DFT results

Compound; Case; Theory; Remark; log10 of the permeation coefficient in mol/(m·s·Pa) (low-pressure limit, 25 °C, median of 5 cells); log10 of the permeation coefficient in mol/(m·s·Pa) (low-pressure limit, 200 °C, median of 5 cells); log10 of the permeation coefficient in mol/(m·s·Pa) (low-pressure limit, 400 °C, median of 5 cells); log10 of the permeation coefficient in mol/(m·s·Pa) (low-pressure limit, 900 °C, median of 5 cells)
a-Si4O5N2; one Cl2 molecule; transition-state theory on r2SCAN+rVV10; "not checked against measurements; a learned potential made the glass; for the intact gas, which may also react with the glass; uncertain by an order of magnitude or more; a real film may be far more permeable"; -62.2; -45.3; -36.7; -27.9